Calculated properties

amorphous ternary oxide containing gallium and zinc in a mole ratio of 1 to 1, O atom (bonded to 3 Ga; 3.77 Å from the defect) at interstitial H (charge -1; as a hydroxyl; nearest metals Zn at 2.2 Å, Ga at 2.5 Å, Zn at 2.5 Å, Zn at 2.7 Å and Ga at 3.0 Å) by LAK on r²SCAN geometries (remark: such values missed their lab check; a learned potential made the glass; metals trap two of the electrons) => ¹⁷O NMR quadrupolar coupling parameter C_Q 5.61 MHz
reaction Ti(N(CH3)2)3(Cp)* → Ti(CH3NCH2)(N(CH3)2)2(Cp)* + H* on Si-terminated C54-TiSi2(111) precovered with 17.6 Ti per nm², A = 1.82 nm² by r²SCAN+rVV10//rev-vdW-DF2 (remark: the same calculation in rev-vdW-DF2 missed its lab check on clean surfaces' barriers; the program warned about an electronic state; it binds differently on the clean surface) => ΔETS relative to the clean surface (gas-phase reference for both) -3.08 eV
Os (P63/mmc), free-standing 3.01 nm thick (11-20) film, 22 atomic layers by PBEsol + non-self-consistent spin-orbit coupling on rescaled r²SCAN geometries (remark: functionals differ widely on its moments) => Fermi-level DOS per atom 0.824 states/(eV atom)
amorphous In-Zn oxide (In:Zn = 1:3), Zn atom (bonded to 4 O at 1.92 to 1.99 Å) (the lower in coupling of 2 such), defect-free, quenched sample 6 by r²SCAN (remark: such values missed their lab check; a learned potential made the glass; the sign means little, as η is near 1) => QCC C_Q for Zn-67 -9.0 MHz, quadrupole asymmetry parameter η 0.99